Simulation summary

- α-quartz SiO<sub>2</sub>(10-10) at 7.6 vicinal silanol groups/nm², etch step (*O)SiF3 + HF(g) + NH3(g) → *OH + NH3(g) + SiF4(g) (HF breaking the last Si-O back bond, with NH3 as the proton's relay; once the site has reacted with 2 HF), periodic slab with a lateral area of 1.31 nm²: transition-state theory on RPBE//r²SCAN+rVV10 (remark: r2SCAN+rVV10 missed its lab check on barriers; a higher saddle may lie on the way; a proton is already shared or passed in the adsorbed state) log10 of the rate constant in s⁻¹ for reaction from the adsorbed state at 25 °C -11.6, log10 of the rate constant in s⁻¹ for reaction from the adsorbed state at 250 °C -1.1, log10 of the rate constant in s⁻¹ for reaction from the adsorbed state at 600 °C 4.4
- hydrogen-terminated germanium (111) with one Ge-H bond per top-layer atom, etch step (*Ge)SiH(OH)2 → *GeH + Si(OH)2(g) (Si(OH)2 leaving), periodic slab with a lateral area of 1.25 nm²: transition-state theory on HSE06-D3(BJ)//r²SCAN+rVV10 (remark: r2SCAN+rVV10 missed its lab check on barriers; the group first parts from its back bond) base-10 logarithm of the rate constant k (s⁻¹) for crossing the activation barrier at 25 °C -25.2, base-10 logarithm of the rate constant k (s⁻¹) for crossing the activation barrier at 250 °C -8.8, base-10 logarithm of the rate constant k (s⁻¹) for crossing the activation barrier at 600 °C 0.0
- β-Si<sub>3</sub>N<sub>4</sub>(0001) terminated with 6.0 NH<sub>2</sub> and 6.0 NH groups per nm², reaction N-SiH2(NHtBu)* + NH2 → N-SiH(NHtBu)* + NH3 (hydrogen abstraction by a radical; following N-H* + SiH2(NHtBu)2 → N-SiH2(NHtBu)* + tBuNH2; the grafted Si is bonded to one NH of the surface), periodic cell with a 1.50 nm² cross section: transition-state theory on r²SCAN+rVV10 (remark: not checked against measurements) log10 of the rate constant (s⁻¹) for reaction from the adsorbed state at 400 °C 11.7
- hydrogen-terminated silicon (111) with one Si-H bond per top-layer atom, etch step (*Si)GeCl3 + HF(g) + H2O(g) → *SiH + GeCl3F(g) + H2O(g) (HF breaking the last Ge-Si back bond, with H2O as the proton's relay), periodic slab with a lateral area of 1.15 nm²: transition-state theory on HSE06-D3(BJ)//r²SCAN+rVV10 with a CCSD(T) cluster correction (remark: r2SCAN+rVV10 missed its lab check on barriers) log10 of the rate constant in s⁻¹ for reaction from the adsorbed state at 25 °C -40.9, log10 of the rate constant in s⁻¹ for reaction from the adsorbed state at 250 °C -18.9, log10 of the rate constant in s⁻¹ for reaction from the adsorbed state at 600 °C -7.1